{"formula": "BaMg₆Au₄", "sg": "P6̄m2, hexagonal", "xc": "LDA (VWN)", "average DOS within approximately ±0.4 eV of the Fermi level [states/eV per atom]": 0.490}
{"formula": "Ti₃VTe₈", "sg": "R3̄m, rhombohedral", "xc": "r2SCAN+D3(BJ)", "average DOS within approximately ±0.4 eV of the Fermi level [states/eV per atom]": 0.478, "DOS spin polarization near EF [%]": 36.06, "largest single-site spin moment (m_max) [Bohr magnetons]": 1.787}
{"formula": "GaAl₆P₃As₄", "sg": "P1̄, triclinic", "case": "neutral antisite P on the As sublattice (next to 5 Al and 1 Ga), cell size N_atoms = 28", "xc": "v2-sregTM", "average DOS within approximately ±0.4 eV of the Fermi level [states/eV per atom]": 0.346}
{"formula": "Y₂Rh₂Zn", "sg": "Immm, orthorhombic", "xc": "HSE06", "average DOS within approximately ±0.4 eV of the Fermi level [states/eV per atom]": 0.396, "VRH shear modulus G [GPa]": 35.30, "modulus of elasticity (Hill average) [GPa]": 95.65, "Poisson's ratio (Voigt–Reuss–Hill average)": 0.355}
{"formula": "CaAg₂In₂", "sg": "Fmmm, orthorhombic", "xc": "SG4", "average DOS within approximately ±0.4 eV of the Fermi level [states/eV per atom]": 0.443}
{"formula": "FeCo₄", "sg": "P3̄m1, trigonal", "case": "Fe-site Ru, x_Ru = 16.7%", "xc": "r²SCAN", "average DOS within approximately ±0.4 eV of the Fermi level [states/eV per atom]": 0.752, "DOS spin polarization near EF [%]": -58.16, "largest single-site spin moment (m_max) [Bohr magnetons]": 2.809}
{"formula": "TaPd", "sg": "P4/nmm, tetragonal", "case": "Pd-site Y, 1/16 substitution", "xc": "SG4", "average DOS within approximately ±0.4 eV of the Fermi level [states/eV per atom]": 0.701}
{"formula": "HfNb₃C₄", "sg": "Cmmm, orthorhombic", "case": "Nb-site Ta (site 1 of 2), 1/12 substitution", "xc": "GGA-PBEsol", "average DOS within approximately ±0.4 eV of the Fermi level [states/eV per atom]": 0.327}
{"formula": "LaRhSn₅", "sg": "P4/mmm, tetragonal", "xc": "optB88-vdW", "average DOS within approximately ±0.4 eV of the Fermi level [states/eV per atom]": 0.496}
{"formula": "Hf₅PtZn₄", "sg": "P4/mmm, tetragonal", "case": "Zn-site In (next to 8 Hf, 1 Pt and 5 Zn), 1/16 substitution", "xc": "HISS", "average DOS within approximately ±0.4 eV of the Fermi level [states/eV per atom]": 0.407}
{"formula": "VMnAl₂", "sg": "P4/mmm, tetragonal", "case": "neutral antisite Mn on the vanadium sublattice, cell size N_atoms = 32", "xc": "r²SCAN", "remark": "doubtful", "average DOS within approximately ±0.4 eV of the Fermi level [states/eV per atom]": 0.512, "DOS spin polarization near EF [%]": -22.68, "total magnetic moment per cell [Bohr magnetons]": 27.76, "largest single-site spin moment (m_max) [Bohr magnetons]": 3.293}
{"formula": "BaMg₂PtSi", "sg": "I4mm, tetragonal", "xc": "mBEEF", "average DOS within approximately ±0.4 eV of the Fermi level [states/eV per atom]": 0.383}
{"formula": "Cr2GaC MAX phase", "sg": "P63/mmc", "xc": "TM", "average DOS within approximately ±0.4 eV of the Fermi level [states/eV per atom]": 0.872}
{"formula": "Pt5Al3", "sg": "Pbam", "xc": "GGA-PBEsol", "average DOS within approximately ±0.4 eV of the Fermi level [states/eV per atom]": 0.291}
{"formula": "Sc₆Sb₃AsSe₂", "sg": "C2/m, monoclinic", "xc": "HSE06", "average DOS within approximately ±0.4 eV of the Fermi level [states/eV per atom]": 0.303}
{"formula": "CoAl11", "sg": "P-3m1", "case": "Ni substituting for Co, 1 in 4", "xc": "GGA-PBEsol", "average DOS within approximately ±0.4 eV of the Fermi level [states/eV per atom]": 0.483, "DOS spin polarization near EF [%]": -4.79}
{"formula": "PtNiAl₃", "sg": "P3m1, trigonal", "case": "neutral Al monovacancy (site 6 of 9), cell size N_atoms = 45", "xc": "rev-vdW-DF2", "average DOS within approximately ±0.4 eV of the Fermi level [states/eV per atom]": 0.288}
{"formula": "Au₂Ga₂Sn", "sg": "P6₃/mmc, hexagonal", "case": "Ga-site Al, 1/12 substitution", "xc": "GGA-PBEsol", "average DOS within approximately ±0.4 eV of the Fermi level [states/eV per atom]": 0.311}
{"formula": "Ti₂Ir₂Au", "sg": "P4/mbm, tetragonal", "xc": "HSE06", "average DOS within approximately ±0.4 eV of the Fermi level [states/eV per atom]": 0.429}
{"formula": "VRuCoNi", "sg": "Pmmm, orthorhombic", "case": "Ru-site Ag, x_Ag = 25%", "xc": "SCAN", "remark": "doubtful", "average DOS within approximately ±0.4 eV of the Fermi level [states/eV per atom]": 0.584, "DOS spin polarization near EF [%]": -37.49, "total magnetic moment per cell [Bohr magnetons]": 4.082, "largest single-site spin moment (m_max) [Bohr magnetons]": 1.667}
{"formula": "La₂GaTe", "sg": "Cmcm, orthorhombic", "case": "Ga-site Al, 1/8 substitution", "xc": "r2SCAN+SOC", "average DOS within approximately ±0.4 eV of the Fermi level [states/eV per atom]": 0.709}
{"formula": "Si7C", "sg": "Pm", "xc": "HSE06", "average DOS within approximately ±0.4 eV of the Fermi level [states/eV per atom]": 0.040}
{"formula": "Cu₃Ge (copper germanide)", "sg": "P6₃/mmc, hexagonal", "case": "Cu-site Ni, 1/18 substitution", "xc": "r²SCAN", "average DOS within approximately ±0.4 eV of the Fermi level [states/eV per atom]": 0.302}
{"formula": "Y₃Pt₂Ag₃", "sg": "P6̄2m, hexagonal", "xc": "r²SCAN", "average DOS within approximately ±0.4 eV of the Fermi level [states/eV per atom]": 0.550}
{"formula": "Cr₂InS₄", "sg": "I4₁/amd, tetragonal", "case": "Cr-site Mo, 1/8 substitution", "xc": "GGA-PBEsol", "average DOS within approximately ±0.4 eV of the Fermi level [states/eV per atom]": 0.505, "DOS spin polarization near EF [%]": -11.73, "total magnetic moment per cell [Bohr magnetons]": 21.66, "largest single-site spin moment (m_max) [Bohr magnetons]": 2.716}
{"formula": "IrAl6Si2", "sg": "P31m", "xc": "r²SCAN", "remark": "doubtful", "average DOS within approximately ±0.4 eV of the Fermi level [states/eV per atom]": 0.243}
{"formula": "Y₂Pt₄AgAl₃", "sg": "P4̄m2, tetragonal", "xc": "SCAN+rVV10", "average DOS within approximately ±0.4 eV of the Fermi level [states/eV per atom]": 0.425}
{"formula": "Y₅N", "sg": "R3̄m, rhombohedral", "case": "N-site P, 1/4 substitution", "xc": "MS-B86bl", "average DOS within approximately ±0.4 eV of the Fermi level [states/eV per atom]": 1.166}
{"formula": "VTaNbC₃", "sg": "P3m1, trigonal", "xc": "WC", "average DOS within approximately ±0.4 eV of the Fermi level [states/eV per atom]": 0.429}
{"formula": "Sr₃Sn₅", "sg": "Cmcm, orthorhombic", "case": "Sn-site Ga (11-fold site), 1/20 substitution", "xc": "r²SCAN", "average DOS within approximately ±0.4 eV of the Fermi level [states/eV per atom]": 0.384}
{"formula": "Sr₄Bi₂Sb", "sg": "I4̄2d, tetragonal", "case": "Sb-site Si, 1/4 substitution", "xc": "GGA-PBEsol", "average DOS within approximately ±0.4 eV of the Fermi level [states/eV per atom]": 0.730}
{"formula": "MnCoNiSe₃", "case": "Se-site Cl (next to 2 Mn and 3 Ni) in a sheet, 1/18 substitution", "xc": "GGA-PBEsol", "remark": "doubtful", "average DOS within approximately ±0.4 eV of the Fermi level [states/eV per atom]": 0.650, "DOS spin polarization near EF [%]": 15.52, "total magnetic moment per cell [Bohr magnetons]": 5.74, "largest single-site spin moment (m_max) [Bohr magnetons]": 2.605}